compound, symmetry, theory, remark, enthalpy of formation [eV/atom], experiment
CaScGa, P63/mmc, PET-OMat-S (machine-learned potential), -, -0.34, -
tungsten molybdenum silicide (W2MoSi), Ama2, r²SCAN+SOC, -, -0.13, -
intermetallic TaCu5, P-62m, DFT-HSE06, -, 0.13, -
intermetallic TaPd2, I4/mmm, SCAN, doubtful: it includes the strain energy of another functional's geometry, -0.49, -
InAl3N2Sb2, R3m, DFT-PBEsol, -, -0.06, -
Ti2FeIr2NiAl2, P-4m2, r²SCAN-L, -, -0.82, -
calcium strontium germanide (CaSrGe), F-43m, DFT-HSE06, doubtful: it includes the strain energy of another functional's geometry, -0.59, -
lead strontium tantalum oxide (Pb3SrTa2O9), P63/m, DFT-HSE06, -, -2.21, -
Nb2Mo2V3CrC4, I4mm, AM05, doubtful: it includes the strain energy of another functional's geometry, -0.30, -
La2Ni3Si, P-6m2, r²SCAN-L, -, -0.53, -
BeCdSi2P4, I-4, DFT (LDA), doubtful: it includes the strain energy of another functional's geometry, -0.26, -
cadmium magnesium sulfide (Cd6MgS7), R3m, rev-vdW-DF2, -, -0.85, -
In4GaAsSb4, Imm2, DFT (LDA), -, -0.12, -
intermetallic Mg3Au2Zn, Cmmm, MS-PBEl, doubtful: it includes the strain energy of another functional's geometry, -0.50, -
Ag2ZnSiS2TeSe, Cm, DFT-HSE06, -, -0.44, -
strontium platinum telluride (SrPtTe), I41md, DFT-r2SCAN, -, -1.21, -
ScAsSe3, P21/m, WC, -, -0.90, -
Sc2Zr2SiGe3As4, Fmm2, DFT (LDA), doubtful: it includes the strain energy of another functional's geometry, -0.74, -
TaRuRh2, P4/mmm, DFT-HSE06, -, -0.64, -
In3GaAsSb3, R3m, DFT-HSE06, -, -0.24, -
tungsten niobium carbide (W3NbC4), P-6m2, DFT-HSE06, doubtful: it includes the strain energy of another functional's geometry, -0.21, -
Sc2RhPt, P4/mmm, DFT-PBEsol, -, -1.10, -
Y2Fe2BC, Imma, DFT-HSE06, -, 0.09, -
ZnSbO2F, P21/m, DFT (LDA), doubtful: it includes the strain energy of another functional's geometry, -1.89, -
strontium nitride (SrN6), Fddd, r²SCAN+D3(BJ), -, -0.27, "formation enthalpy = 8.8 kJ/mol, or 0.013 eV/atom (298 K)"
Pb4GeSn3, Amm2, rev-vdW-DF2, doubtful: it includes the strain energy of another functional's geometry, 0.21, -
scandium titanium silicide (ScTiSi), P4/nmm, DFT-PBEsol, -, -0.74, -
CsKYInCl6, R3, PET-MAD-S 1.6 (machine-learned potential), -, -2.20, -
intermetallic TaNbW2, P2/m, WC, doubtful: it includes the strain energy of another functional's geometry, -0.06, -
Rb3K2AgO2Te, P-4m2, DFT-HSE06, -, -1.01, -
intermetallic Zr3Ru2NiGa3, P-62m, DFT-r2SCAN, -, -0.67, -
intermetallic ScZrCo4, F-43m, DFT-PBEsol, -, -0.38, -